Simulation summary

Co4In3Sn2Sb [P3m1, No. 156] by PET-OMat-S (machine-learned potential) => formation energy 0.07 eV per atom
GdZn2SiGe [P4/nmm, No. 129] by GGA-PBEsol => formation energy -0.42 eV per atom
C2H6Te6 [P2_1/c, No. 14] by r²SCAN+D3(BJ)-ATM => formation energy 0.45 eV per atom
Ti4Co3Ni [Amm2, No. 38] by PET-OMat-S (machine-learned potential) => formation energy -0.38 eV per atom
Ba2Mg2AgAu3Zn2 [C2, No. 5] by GGA-PBEsol => formation energy -0.42 eV per atom
Y3Cd2Al7 [R-3m] by PET-MAD-S 1.6 (machine-learned potential) => formation energy -0.39 eV per atom
CuAl [Pm-3m, No. 221] by GGA-PBEsol => formation energy -0.16 eV per atom [experimental value: CuAl (C2/m): formation enthalpy -9.5 kcal/mol (298 K)]
Rh3Co [P6_3/mmc, No. 194] by r²SCAN-L (remark: doubtful: it includes the strain energy of another functional's geometry) => formation energy 0.05 eV per atom